Simulation summary

Within PBEsol ΔSCF on r2SCAN geometries, a vacancy of Cd next to interstitial H in zinc-blende CdTe (F-43m) (charge +1, atom: Cd with 3 Te at 2.75 to 2.77 Å, 5.1 Å from the defect) (remark: such values missed their lab check, which had only other elements) is found to have a Cd 3d core-level shift relative to the perfect crystal of 0.61 eV. Cd on Ga's site next to interstitial Be in wurtzite GaN (P63mc) (charge +1, atom: Cd with 4 N at 2.17 to 2.30 Å, part of the defect) was studied in PBEsol ΔSCF on r2SCAN geometries (remark: such values missed their lab check, which had only other elements), where its Cd 3d BE shift referenced to the cadmium-on-gallium defect with charge -1 equals 1.02 eV.